compound  case  functional  remark  s-orbital spin population in the atom's PAW sphere [electrons]
reduced-density amorphous InGaZnO₄ (ρ = 5.24 g cm⁻³)  H atom (neighbours Zn at 1.72 Å (which has 3 O), In at 1.91 Å (3 O); nearest O at 2.70 and 2.79 Å) at an O vacancy holding one H (charge 0; as H on metal; the missing O was bonded to 1 In, 1 Ga and 1 Zn; nearest metals In at 1.5 Å, Ga at 1.8 Å, Zn at 2.2 Å, Zn at 3.4 Å and Zn at 3.5 Å)  LAK on r²SCAN geometries  a learned potential made the glass; this form is never the stable one in HSE06  0.085